DFT results

According to r2SCAN ΔSCF on r2SCAN+rVV10 geometries, a surface Hf atom (bonded to 3 O and 3 F, and to O of the adsorbate; 2.7 Å below the adsorbate-free surface's top heavy atom) beside intact adsorbed MeOH on amorphous HfO2 with 6.7 F per nm² (coverage 0.84 per nm²) (remark: its lab check passed, but had no case like this; one small patch, and a learned potential made the glass; the surface is metastable, as it has a lower form; a bond of the surface opens; less sure for a transition metal in a compound) has a ΔE_B(Hf 4f7/2) relative to the substrate line of 0.68 eV, an initial-state contribution to the Hf 4f7/2 core-level shift relative to the substrate peak of 0.45 eV and a Hf 4f7/2 final-state shift vs. the substrate line of 0.23 eV.
At the ωB97M-V/SMD//B3LYP-D4 with no outer waters level, the monoanion [Zr(C2H3O2)2(OH)3]⁻ in water solution (distorted pentagonal bipyramidal, singlet, ligand bound by 4 carboxyl O; ligand, in any protonation state: acetate) shows a highest occupied orbital eigenvalue ε_H of -10.447 eV, an E(LUMO) (may correspond to a diffuse state) of 0.777 eV, an implicit solvation energy of -290.6 kJ/mol and a μ about the COM of 5.99 D.
At the r2SCAN level, a pair made of a silicon-on-carbon antisite defect and a vanadium-on-silicon substitution in 4H-silicon carbide in P63mc (4H polytype, charge +3, Cs symmetry, local vibrational mode: the highest of 4, mainly a stretch of C-Si) (remark: may lie within the host's longitudinal optical band) shows a wave number within the harmonic approximation of 991 cm-1, a harmonic vibrational frequency with silicon-30 substituted for the defect's silicon-28 atom of 983 cm-1 and a wavenumber ν̃ in the harmonic approximation (C-13 rather than C-12 at a site 1.76 Å away from the defect's Si) of 969 cm-1.
According to HSE06, a gallium–tantalum defect pair (Ga_Zr–Ta_Zr) in monoclinic zirconia (charge +1, spin 1/2, about C1 symmetry, nucleus: O with 3 Zr at 2.04 to 2.19 Å, 2.74 Å from the atom with the most spin) (remark: a lower, rearranged state exists) has a ¹⁷O principal hyperfine coupling constant (smallest in magnitude) of -1.33 MHz, a ¹⁷O principal hyperfine coupling constant (middle by magnitude) of -1.72 MHz, a ¹⁷O A-tensor eigenvalue of largest magnitude of -26.6 MHz and a core spin-polarisation contribution to A_iso(¹⁷O) of 6.98 MHz.
According to harmonic transition-state theory on rev-vdW-DF2, the step in which adsorbed Rh(CH2CHCH2)3 and adsorbed O react to give adsorbed Rh(CH2CHCH2)2 and adsorbed CH2CHCH2O on Rh(111) (remark: this method missed its lab check on barriers; a lower path, on which other bonds change too, may exist; the barrier may be far too high, as the path may not begin at the reactant's lowest pose; only an estimate, as no saddle converged) has a log10 of the site-normalized forward rate constant in s⁻¹ at unit coverages, 200 °C of 4.1, a log10 of the site-normalized forward rate constant in s⁻¹ at unit coverages, 300 °C of 5.7 and a log10 of the site-normalized forward rate constant in s⁻¹ at unit coverages, 400 °C of 6.8.
According to r2SCAN+rVV10 on rescaled rev-vdW-DF2 geometries, inward diffusion of F at the Ir(111) surface (1.7 F atoms/nm², from its most stable site on the surface to that 2.15 to 4.3 Å deep) (remark: not checked against measurements; the saddle leads to a state with a displaced host atom) has an overall classical barrier height (ZPE excluded) of 6.84 eV.
According to r2SCAN+rVV10, iPrOH adsorbed on bare rutile TiO2(110) (coverage 0.87 per nm², intact) has a shortest bond length between an O atom of the adsorbate and an Ti atom of the surface of 2.13 Å, a shortest O-H···O hydrogen bond length, from the adsorbate's H to the acceptor of 1.90 Å, a largest C-O bond length change, adsorbed minus free molecule of 0.028 Å and a largest O-H bond length change, adsorbed minus free molecule of 0.024 Å.
At the HSE06 on r2SCAN geometries level, a Ga atom (bonded to 4 O; 3.45 Å from the defect) at interstitial H (charge -1; as a hydroxyl; nearest metals Zn at 2.7 Å, In at 2.7 Å, In at 3.1 Å, Zn at 3.2 Å and Ga at 3.3 Å) in amorphous In-Ga-Zn-O (In:Ga:Zn = 1:4:1) (remark: such values missed their lab check; a learned potential made the glass; metals trap two of the electrons, and in HSE06 such forms are almost never as stable as charge +1) shows a ⁷¹Ga QCC (C_Q) of -14.4 MHz.
At the r2SCAN-D4/SMD//B3LYP-D4 with 12 explicit outer waters level, the complexation equilibrium [RuBr(H2O)5]²⁺ + Br⁻ ⇌ [RuBr2(H2O)4]⁺ + H2O in water (remark: the same calculation in ωB97M-V/SMD missed its lab check; the method's mean absolute error on like measurements is 2.9 log units) shows a common logarithm of the equilibrium binding constant at 25 °C of 0.6.
At the DD-r2SCAN level, a nitrogen–oxygen defect pair (N_Ge–O_i) in α-germanium (spin magnetic moments of 1 and 0 μB in charge states 0 and -1, respectively) (remark: such values missed their lab check) shows an effective phonon frequency ħΩ for charge state 0 in the 0/-1 configuration coordinate diagram of 15 meV, a reorganisation energy λ for q = -1, starting at the q = 0 equilibrium geometry of 0.28 eV, a Huang–Rhys factor for lattice relaxation after the charge-state change 0 → -1, evaluated in charge state -1 of 19 and an effective phonon frequency ħΩ for charge state -1 in the 0/-1 configuration coordinate diagram of 14 meV.
According to r2SCAN, Ni interstitial in a-Ga2O3 (Fermi level in the centre of the gap) (remark: not checked against measurements; a learned potential made the glass) has a most stable charge state of 2 e.
According to DD-r2SCAN, a nitrogen-on-sulfur substitution in sphalerite (zinc sulfide) (spin magnetic moments of 1 and 0 μB in charge states 0 and -1, respectively) (remark: one vibration describes it poorly; from an extrapolated curve; such barriers missed their lab check, and real ones can be far lower) has an E_b,p (classical, CC diagram, q = -1 before capture) of 0.00 eV.